Simulation summary

We ran r2SCAN+rVV10 on one Rh atom on free-standing monolayer 1H-MoS2 with Re in place of one Mo (where it lands) and found that its net atomic charge of Rh from Bader analysis is 0.20 e, its Hirshfeld spin population of Rh, N↑ − N↓ is 0.00 μ_B, its total magnetic moment is 0 μ_B, its minimum Rh–S separation is 2.20 Å and its minimum Rh–Re separation is 2.66 Å.

We ran HSE on the vacancy-hafnium pair (V_{O}–Hf_{Si}) in α-quartz silicon(IV) oxide (P3221) (charge +1, spin 1/2, about C1 symmetry, nucleus: Si with 3 O at 1.58 to 1.59 Å, with the most spin) (remark: this charge is never the stable one; the isotropic part lacks core polarization) and found that its ²⁹Si a_iso is -345 MHz and its b(²⁹Si) (A∥ = a + 2b) is -30.3 MHz.

We ran LAK + Boltzmann transport with a constant mean free path on CaZnSn (P63/mmc) (r2SCAN structure) (remark: the same calculation in r2SCAN missed its lab check; the mean Hall coefficient's sign depends on the scattering that is assumed; so anisotropic that a polycrystal's value can lie far from the mean) and found that its weak-field ordinary Hall coefficient at 295 K with the magnetic field along the a axis is -73.2 ×10⁻¹⁰ m³/C, its low-field ordinary Hall coefficient RH at 295 K for B ∥ c is -15.3 ×10⁻¹⁰ m³/C and its orientationally averaged weak-field ordinary Hall coefficient at 295 K is -53.9 ×10⁻¹⁰ m³/C.

We ran transition-state theory on rev-vdW-DF2//r2SCAN+rVV10 on the reaction C5H13O3Si* + H2 → C5H14O3Si + H* at a full inhibitor layer of trimethoxy(propyl)silane (bound by Si(nPr)(OMe)3 + H* → SiC5H13O2* + CH4O; 1.6 per nm²) on a-Ta2O5 (4.7 OH/nm²) (1.27 nm² cell, gas at 10 Pa) (remark: r2SCAN+rVV10 missed its lab check on layers' densities and losses; one patch of a glass that a learned potential made; the slab has a lower form; with estimated vibrations) and found that its Ea(from adsorbed state, 250 °C) in the Arrhenius rate law is 1.82 eV, its log10 of the forward rate constant from the adsorbed state (s⁻¹) at 250 °C is -5.7, its Ea for desorption of the gaseous product (Arrhenius, 250 °C) is 0.99 eV, its 250 °C desorption rate constant of the gaseous product, as log10(k/s⁻¹) is 11.1 and its log10 of the reaction probability per surface collision at 250 °C is -22.2.

We ran GGA-PBEsol on the Σ35 (513)[11-2] symmetric tilt grain boundary in L12 Al3Sc (remark: not checked against measurements) and found that its work of separation, W_sep is 2.44 J/m^2.

When randomly placed Ge atoms on Si sites in NiSi2 (Fm-3m) (2.9 per 100 lattice sites, or 4% of the Si sites) is calculated with GGA-PBEsol, the minimum interatomic distance r_min for Ge-Ge pairs is 2.74 Å, the shortest Ge–Ni distance is 2.38 Å, the shortest Ge–Si distance is 2.69 Å, the minimum interatomic distance r_min for Ni-Ni pairs is 3.69 Å, the shortest Ni–Si distance is 2.28 Å and the minimum interatomic distance r_min for Si-Si pairs is 2.64 Å.

We ran transition-state theory on optB88-vdW//r2SCAN+rVV10 (no better than guessing on published processes) on the initial uptake of SiH3(NSi2H6) with no inhibitor on clean TiN(100) versus NH2/NH-terminated amorphous Si3N4 (4.3 and 4.3 nm⁻², respectively) (precursor at 10 Pa) (remark: r2SCAN+rVV10 missed its lab check on sticking probabilities; first steps on ideal surfaces, not a film's selectivity; one patch of a glass that a learned potential made; the limits are for a further step that takes 1 s or no time; the slab has a lower form; this approach missed its lab check on selectivity; uptake on Si3N4 may be too low; uptake on TiN(100) may be too high) and found that its lower bound on log₁₀(r_TiN(100)/r_Si3N4) at 250 °C is 6.5, its lower bound on log₁₀(r_TiN(100)/r_Si3N4) at 350 °C is 5.2, its upper bound on log10(r_TiN(100)/r_Si3N4) at 250 °C is 7.8 and its upper bound on log10(r_TiN(100)/r_Si3N4) at 350 °C is 7.4.

We ran PBE0-D3(BJ)//ωB97X-D3(BJ) on the formation of the loosely bound complex MoOCl2(OH2)⁻ and a free O atom by DEA to MoO2Cl2(OH2) in the gas phase (remark: not checked against measurements) and found that its thermochemical threshold at 0 K is 3.81 eV.

When a divacancy (V2) (V_{Ge}–V_{Ge}) in Ge (germanium) (at the measured lattice, charge -3, spin 1/2, about C1 symmetry, nucleus: Ge with 3 Ge at 2.50 to 2.52 Å, 5.36 Å from the atom with the most spin) is calculated with HSE (remark: probably depends on the cell's size; sensitive to the k-mesh; the isotropic part lacks core polarization), the germanium-73 hyperfine tensor eigenvalue closest to zero is -48.6 MHz, the principal HFCC A(⁷³Ge), intermediate in magnitude is -49.0 MHz and the principal component of A(⁷³Ge) with the largest absolute value is -51.5 MHz.

When a short-circuited NbN(111)/Al0.67Sc0.33N(0001)/NbN(111) capacitor with a wurtzite film and N-terminated electrodes (8 cation planes thick, ordered alloy with zigzag chains of the rarer cation, rock-salt NbN strained to fit the film, abrupt single-domain model) is calculated with r2SCAN+rVV10 (remark: not checked against measurements; the electrode is strained by up to 5.0%; an electrode reconstructed), the zero-field Pz of the mid-film structure (layered hexagonal reference) is 106.8 μC/cm2, the electric flux density at the center of the film is 106.5 μC/cm2 and the out-of-plane strain εzz in the middle of the film (vs. bulk at the same in-plane lattice constants) is 0.1 %.

When the gas-phase reaction AlF → Al + F is calculated with r2SCAN-D4//PBE0-D3(BJ) (remark: not checked against measurements), the reaction enthalpy at 298 K is 662.4 kJ/mol.

We ran r2SCAN+rVV10//rev-vdW-DF2 on the elementary step SiH* → H* + Si* on the Si-terminated TaSi2(10-12) slab (remark: not checked against measurements) and found that its reaction energy for separately adsorbed reactants and products is 0.01 eV.

We ran r²SCAN on an O atom (bonded to 3 In and 1 Ga; 3.47 Å from the defect) at an O vacancy (charge +2; the missing O was bonded to 3 In and 1 Ga; nearest metals Ga at 2.1 Å, In at 2.5 Å, In at 2.5 Å, In at 2.6 Å and Zn at 2.8 Å) in amorphous In-Ga-Zn-O (In:Ga:Zn = 4:1:1) (remark: not checked against measurements; a learned potential made the glass; without the cell's charged background, about 0.2 eV higher per unit of positive charge; with the core hole its sign may differ) and found that its O 1s XPS binding energy shift (initial-state approximation) referenced to the mean of all O sites in the defect-free film is 0.94 eV and its change in the atom's initial-state O 1s binding energy on introducing the defect is 0.19 eV.

When the decomposition of surface-bound SiH2F2 to surface-bound SiH2F and fluorine adatom on Mo(321) is calculated with harmonic transition-state theory on r2SCAN+rVV10//rev-vdW-DF2 (remark: the same calculation in rev-vdW-DF2 missed its lab check on barriers; it probably has a faster way to split; further bonds break past the saddle), the 200 °C forward rate constant, log10(k/s⁻¹) is 8.7, the 300 °C forward rate constant, log10(k/s⁻¹) is 9.3, the 400 °C forward rate constant, log10(k/s⁻¹) is 9.8, the log10 of the site-normalized backward rate constant in s⁻¹ at unit coverages, 300 °C is -1.5 and the log10 γ at 300 °C, γ = reaction probability per gas-surface collision is 0.0.

When a stack of α-In2Se3 (fourfold side down), α-In2Se3 (fourfold side down) and α-In2Se3 (fourfold side up) (bottom to top) in AbBcA CbBaC AcBbA stacking (sites lettered from the bottom, anions in capitals) is calculated with optB86b-vdW (remark: not checked against measurements; rough, as the gap is nearly or fully closed), the E_VBM − E_vac (top side) is -5.177 eV and the vacuum-aligned CBM (top-side vacuum reference) is -5.233 eV.

When V_O + N near the interface of a-HfO2 on a-In3GaZn2O8 (0.1 Å into the amorphous HfO2 from interface 1) is calculated with HSE (remark: one site in one model), the net spin moment, q = -1 is 0.00 μ_B, the N–Zn bond length, the shortest bond of the N atom, in charge state -1 is 1.905 Å and the intrinsic atomic orbital charge, N atom, q = -1 is -1.23 e.

When S substituting for Si at the coincidence interface of C54 TiSi2(001) with two sheets of graphene (substituting for Si 1.4 Å from the interface plane, one solute atom per 0.59 nm², matched at 1:4 surface cells, rotated by 0.1°, graphene strained by -2.8% and -3.4%, with a the shortest axis and c the longest) is calculated with r2SCAN+rVV10 (remark: not checked against measurements; an idealized interface, with no sites tried inside the graphene; the solute relaxes over 1 Å off that site), the E_seg vs. substitutional solute in bulk TiSi2 (E_seg < 0: segregation favored) is 0.12 eV.

We ran HSE on the phosphorus-carbon pair (P_{Si}–C_{Si}) in beta-trisilicon tetranitride (in its lowest form at each charge) (remark: not checked against measurements) and found that its trace of the relaxation volume tensor for q = +1, EF at the VBM is -7.9 Å3, its relaxation volume (charge state +1, electron reservoir at the CBM) is -5.7 Å3, its linear strain dependence of the formation energy under in-plane biaxial tension on (001), defect charge +1, Fermi level pinned at the valence band edge is 36 meV/%, its lowest slope of formation energy vs. tensile strain among defect orientations, uniaxial stress along [100], charge +1, Fermi level at the valence band maximum is -63 meV/% and its maximum strain derivative of the defect formation energy over orientations, uniaxial tension along [100], charge state +1, Fermi level at the VBM is 111 meV/%.

We ran rev-vdW-DF2 on an ordered monolayer of the alkene C10H20 (Si-H* + R-CH=CH2 → Si-CH2CH2R*, R = octyl) on Si(111) with every atop Si site capped by one H atom (3.91 molecules per nm², 2 per cell) (remark: this kind of calculation missed its lab check) and found that its film thickness from the topmost atom of the uncoated substrate to the topmost atom of the monolayer, ignoring hydrogen is 9.8 Å.

When CCCHCO adsorbed on Si-terminated CoSi2(111) is calculated with RPBE//rev-vdW-DF2 (remark: the same calculation in rev-vdW-DF2 missed its lab check), the E_form (ref. CH4(g), H2O(g), H2(g)) is 7.92 eV.

We ran RPBE ΔSCF on r2SCAN+rVV10 geometries on a surface W atom (bonded to 10 W, and to N of the adsorbate; 0.1 Å above the adsorbate-free surface's top heavy atom) beside reacted SiMe3(NHSiMe3) (split into C5H16NSi2 (on W) and CH3 (on W)) on bare W(110) (coverage 0.88 per nm²) (remark: its lab check passed, but had no case like this; other products may be lower) and found that its W 4f7/2 BE (vs. EF, one-point calibration to experiment) is 31.31 eV and its W 4f7/2 core-level shift with respect to the substrate line is -0.08 eV.

When Pd3Tl2S2 (R-3m) (r2SCAN structure) is calculated with r2SCAN + SOC + Boltzmann transport with a constant mean free path (remark: not checked against measurements), the transverse orbital magnetoresistance Δρ/ρ at Bλ = 100 T nm (averaged over three axes) is 2.8 %, the transverse orbital magnetoresistance Δρ/ρ at Bλ = 1000 T nm (averaged over three axes) is 95 %, the orbital LMR at B × MFP = 100 T nm (mean of three axes) is 1.8 % and the orbital LMR at B × MFP = 1000 T nm (mean of three axes) is 48 %.

We ran r2SCAN+rVV10 on a short-circuited TaN(111)/Al0.67Sc0.33N(0001)/TaN(111) capacitor with a wurtzite film and N-terminated electrodes (8 cation planes thick, ordered alloy with zigzag chains of the rarer cation, rock-salt TaN strained to fit the film, abrupt single-domain model, at the interface that the polarization points away from) (remark: not checked against measurements; the electrode is strained by up to 5.4%; an electrode reconstructed) and found that its height of the first electrode layer above the film's outermost cations is 2.79 Å, its electrode rumpling (first atomic layer) is 0.28 Å, its electrode Bader charge (half nearest the interface) is 1.47 e/nm², its average net Bader charge of the outermost N in the film is -2.01 e and its furthest extent of the film's nitrogen beyond its last cation layer towards the electrode is 0.67 Å.

We ran r²SCAN on an O atom (bonded to 2 Ga and 1 Zn; 3.08 Å from the defect) at an O vacancy holding one H (charge +1; as H on metal; the missing O was bonded to 3 Ga; nearest metals Ga at 1.8 Å, Ga at 2.0 Å, Ga at 2.3 Å, Zn at 3.2 Å and Ga at 3.3 Å) in amorphous gallium zinc oxide with an atomic Ga:Zn ratio of 2:1 (remark: such values missed their lab check; a learned potential made the glass) and found that its ¹⁷O C_Q is 4.68 MHz and its quadrupolar asymmetry parameter ηQ is 0.26.

When the reaction Al(CH3CH(CH2)CH3)(acac)* → Al(acac)* + CH3CH(CH2)CH3* on Al/Ni-terminated NiAl(110) (acac: acetylacetonate) is calculated with rev-vdW-DF2 (remark: this method missed its lab check), the transition-state energy relative to the adsorbed reactant is 0.94 eV.

We ran ωB97M-V//ωB97X-D3(BJ) on the gas-phase dissociation Nb(NtBu)F3 → Nb(NtBu)F2 + F (remark: not checked against measurements) and found that its energy required to break the bond at T = 0 K is 6.15 eV.

We ran LAK on r2SCAN geometries on Cd-doped GaAs (F-43m, 3.4×10²⁰ cm⁻³, 1.56% of Ga sites substituted) (periodic array of neutral dopants, at the undoped r2SCAN lattice, no spin-orbit coupling) (remark: not checked against measurements) and found that its free holes per dopant is 1.

We ran HSE06 ΔSCF on r2SCAN geometries on a Zn atom (with a share of the trapped electrons; neighbours O at 1.92 and 2.03 Å; H at 2.01 Å; nearest metal Zn at 2.44 Å; 2.01 Å from the defect) at an O vacancy holding one H (charge -1; as H on metal; the missing O was bonded to 4 Zn; nearest metals Zn at 1.8 Å, Zn at 1.9 Å, Zn at 2.1 Å, Zn at 2.7 Å and Zn at 3.1 Å) in amorphous indium zinc oxide with an atomic In:Zn ratio of 1:5 (remark: not checked against measurements; a learned potential made the glass; it may ionize in a larger cell; metals trap two of the electrons, and in HSE06 such forms are almost never as stable as charge +1; without the cell's charged background, about 0.2 eV higher per unit of positive charge) and found that its zinc 2p core-level binding energy minus its mean value in the film without defects is 0.31 eV.

When an O atom (bonded to 2 In and 1 Ga; 2.77 Å from the defect) at an O vacancy holding one H (charge +1; as H on metal; the missing O was bonded to 2 In and 1 Ga; nearest metals Ga at 1.8 Å, In at 2.0 Å, In at 2.4 Å, Zn at 3.2 Å and Zn at 3.3 Å) in melt-quenched amorphous InGaZnO4 (quench rate 3 K/ps) is calculated with r²SCAN (remark: such values missed their lab check; a learned potential made the glass), the ¹⁷O C_Q is 4.33 MHz and the quadrupolar asymmetry parameter ηQ is 0.76.

When HfCl4 adsorbed on a full inhibitor layer of acetylacetone (enol) (bound by Hacac → C5H7O2* + ½ H2; 3.4 per nm²), less one molecule per cell, on bare TiN(100) slab (1.78 nm² cell, gas at 10 Pa) is calculated with transition-state theory on optB88-vdW//r2SCAN+rVV10 (remark: not checked against measurements; it binds more strongly between the inhibitors; with estimated vibrations), the log10 of the fractional coverage of physisorbed or chemisorbed intact molecules in equilibrium with the gas at 250 °C, not counting reactions is -8.9.

We ran TASK on r2SCAN geometries on 4H-SiC (P63mc) with a substitutional B concentration of 1.0×10²¹/cm³ (2.08% of C lattice sites) (periodic array of neutral dopants, site beside 4 Si (quasi-cubic), at the undoped r2SCAN lattice, site symmetry 3m, no spin-orbit coupling) (remark: not checked against measurements; another form is close in energy, and other methods may prefer it; one dopant per cell can't show mixed charge states) and found that its free holes per dopant is 1.

We ran PBEsol on HSE06 geometries on the vacancy-carbon pair (V_{O}–C_{O}) in β-gallium sesquioxide (C2/m) (charge +1, spin 1/2, on the O site with 3 Ga at a mean 1.91 Å and the O site with 4 Ga at a mean 2.01 Å, about Cs symmetry, nucleus: Ga with 4 O at 1.84 to 1.88 Å, 3.17 Å from the atom with the most spin) (remark: this charge is never the stable one) and found that its ⁶⁹Ga quadrupolar coupling constant CQ is 19.7 MHz and its net spin within the atom's Voronoi cell is 0.004 electrons.